an O vacancy near the interface between amorphous HfO2 and monolayer WS2, HfO2 on top (a-HfO2 side, 5.2 Å from interface 1, site with 4 Hf nearest neighbors) was studied in HSE06+D3(BJ) (remark: one site in one model; one charge is only metastable; this method missed its lab check), where its vertical level above valence band of monolayer WS2 (charge 0 to +1) equals 1.06 eV, its E(q = +1, geometry of q = 0) − E(q = +1, relaxed geometry) equals 1.08 eV and its total mass-weighted displacement, +1/0 equals 5.6 amu^½ Å.